DFT results

SnMoS<sub>3</sub>Se (P3m1, trigonal), at 6 GPa; PBE+D3(BJ); lattice constant a: 3.338 Å; c-axis lattice parameter: 11.33 Å; D<sub>calc</sub>: 5.920 g/cm^3; average nearest-neighbor distance: 2.496 Å; ⟨d<sub>NN</sub>⟩ (Sn site, 6-fold coordination): 2.531 Å
VTaC<sub>2</sub> (P-6, hexagonal), at 20 GPa; DFT (PBEsol); lattice constant a: 4.795 Å; c-axis lattice parameter: 5.843 Å; D<sub>calc</sub>: 10.96 g/cm^3; average nearest-neighbor distance: 2.020 Å; minimum first-shell distance around V: 1.962 Å; maximum distance from V to its first-shell neighbors: 2.032 Å
HfWO5 (I4mm), at 20 GPa; DFT (PBEsol); lattice constant a: 5.204 Å; c-axis lattice parameter: 7.100 Å; D<sub>calc</sub>: 7.640 g/cm^3; average nearest-neighbor distance: 1.817 Å; ⟨d<sub>NN</sub>⟩ (Hf site, 5-fold coordination): 1.961 Å
Hf<sub>2</sub>W<sub>2</sub>AlC<sub>3</sub> (P-3m1, trigonal), +1.5% biaxial strain in the (0001) plane; r2SCAN meta-GGA; lattice constant a: 3.250 Å; c-axis lattice parameter: 23.59 Å; D<sub>calc</sub>: 12.13 g/cm^3; average nearest-neighbor distance: 2.286 Å; minimum first-shell distance around C: 2.114 Å; maximum distance from C to its first-shell neighbors: 2.354 Å